First-principles data

At the r2SCAN meta-GGA level, Ag3Sn (P-6m2) shows an average atomic basin volume of silver from Bader analysis of 18.8 Å^3 and an average atomic basin volume of tin from Bader analysis of 21.9 Å^3. According to r2SCAN meta-GGA, CaPd3As (Imma) has an average atomic basin volume of calcium from Bader analysis of 13.3 Å^3, an average atomic basin volume of palladium from Bader analysis of 20.2 Å^3 and an average atomic basin volume of arsenic from Bader analysis of 19.1 Å^3. At the r2SCAN meta-GGA level, Zr2Rh5InB2 (P4/mbm) shows an average atomic basin volume of zirconium from Bader analysis of 12.8 Å^3, an average atomic basin volume of rhodium from Bader analysis of 16.8 Å^3, an average atomic basin volume of indium from Bader analysis of 15.4 Å^3 and an average atomic basin volume of boron from Bader analysis of 7.8 Å^3. According to r2SCAN+rVV10, ZnB2C8N8 (zinc tetracyanoborate) (P-3m1) has an average atomic basin volume of zinc from Bader analysis of 8.8 Å^3, an average atomic basin volume of boron from Bader analysis of 1.9 Å^3, an average atomic basin volume of carbon from Bader analysis of 12.2 Å^3 and an average atomic basin volume of nitrogen from Bader analysis of 21.2 Å^3. According to r2SCAN meta-GGA, La4Fe3Al16 (P4/mmm) has an average atomic basin volume of lanthanum from Bader analysis of 22.0 Å^3, an average atomic basin volume of iron from Bader analysis of 25.9 Å^3 and an average atomic basin volume of aluminum from Bader analysis of 17.7 Å^3. According to r2SCAN meta-GGA, LaSc2Mg (P4mm) has an average atomic basin volume of lanthanum from Bader analysis of 34.0 Å^3, an average atomic basin volume of scandium from Bader analysis of 22.9 Å^3 and an average atomic basin volume of magnesium from Bader analysis of 27.6 Å^3. According to r2SCAN meta-GGA, TbCoSn2 (P-1) has an average atomic basin volume of terbium from Bader analysis of 18.8 Å^3, an average atomic basin volume of cobalt from Bader analysis of 16.8 Å^3 and an average atomic basin volume of tin from Bader analysis of 26.4 Å^3. At the r2SCAN meta-GGA level, ZrCuGaAl (Pmmm) shows an average atomic basin volume of zirconium from Bader analysis of 14.7 Å^3, an average atomic basin volume of copper from Bader analysis of 16.5 Å^3, an average atomic basin volume of gallium from Bader analysis of 18.8 Å^3 and an average atomic basin volume of aluminum from Bader analysis of 14.3 Å^3. At the r2SCAN meta-GGA level, Sr2HfGeO6 (P4/mmm) shows an average atomic basin volume of strontium from Bader analysis of 16.0 Å^3, an average atomic basin volume of hafnium from Bader analysis of 9.3 Å^3, an average atomic basin volume of germanium from Bader analysis of 6.4 Å^3 and an average atomic basin volume of oxygen from Bader analysis of 13.0 Å^3. According to r2SCAN+rVV10, C10H12O3N2 (P1) has an average atomic basin volume of carbon from Bader analysis of 10.4 Å^3, an average atomic basin volume of hydrogen from Bader analysis of 6.0 Å^3, an average atomic basin volume of oxygen from Bader analysis of 16.5 Å^3 and an average atomic basin volume of nitrogen from Bader analysis of 15.9 Å^3. At the r2SCAN meta-GGA level, Ba6Au3F (Cmc2_1) shows an average atomic basin volume of barium from Bader analysis of 36.7 Å^3, an average atomic basin volume of gold from Bader analysis of 53.3 Å^3 and an average atomic basin volume of fluorine from Bader analysis of 17.2 Å^3. According to r2SCAN meta-GGA, Sr4CdTl3 (I4/mmm) has an average atomic basin volume of strontium from Bader analysis of 22.1 Å^3, an average atomic basin volume of cadmium from Bader analysis of 41.3 Å^3 and an average atomic basin volume of thallium from Bader analysis of 45.8 Å^3.